[r2SCAN+rVV10] GaN (wurtzite), Zn content 8.33% and Si content 8.33% of cation sites, fully relaxed Ga40Zn4Si4N48 supercell, one special quasi-random structure (remark: not checked against measurements): electromechanical coupling kt² = 1.4 %
[GGA-PBEsol] AlN (wurtzite), Mg content 8.33% and Ge content 8.33% of cation sites, fully relaxed Al40Mg4Ge4N48 supercell, one special quasi-random structure (remark: the same calculation in r2SCAN+rVV10 missed its lab check): electromechanical coupling kt² = 7.3 %